First-principles data

[HSE] Ca3InN3 (calcium indium nitride) (Cmcm), (0 0 1) surface plane, 10.0 Å film: calculated bandgap energy = 1.12 eV
[PBEsol+DMFT] VRhSb (F-43m), (110) surface, 4.2 Å film: calculated bandgap energy = 0.00 eV
[r²SCAN+SOC] Ce-Ru-Al compound Ce2Ru2Al (Cmce): calculated bandgap energy = 0.00 eV
[MS-B86bl] Na3CrO4 (sodium chromium oxide), thin film exposing the (100) face, about 10 Å thick (on the ordered crystal's own axes): calculated bandgap energy = 0.00 eV